- tantalum trialuminide (I4/mmm), (100) cleavage, D022 structure, cut between atomic planes 1.92 Å apart, with Ta and Al outermost on both sides: r2SCAN traction at a rigid opening displacement of 0.15 Å 14.7 GPa, traction at a rigid opening displacement of 0.3 Å 24.5 GPa, traction at a rigid opening displacement of 0.45 Å 30.0 GPa, traction at a rigid opening displacement of 0.6 Å 32.0 GPa, traction at a rigid opening displacement of 0.65 Å 32.1 GPa, traction at a rigid opening displacement of 0.8 Å 31.1 GPa
- polar o-phase (Pca21) HfO2 (100) film with 12 layers of metal ions and vacuum on both sides, polar axis along c, clean surfaces: LDA on r2SCAN+rVV10 geometries (remark: not checked against measurements) surface formation energy (mean of both faces) 1.9 J/m2, relative energy with the bulk monoclinic (P21/c) phase set to zero 300.6 meV per cation, relative energy of the parent bulk polymorph, referenced to bulk monoclinic P21/c 48.6 meV per cation, magnitude of the vacuum-level offset between the two faces 0.00 eV